In2AlNP2(0 1 0) slab (space group Imm2, no. 44), 7.9 Å thick film | DFT (LDA) (remark: doubtful: it includes the strain energy of another functional's geometry) | surface energy 0.95 J/m²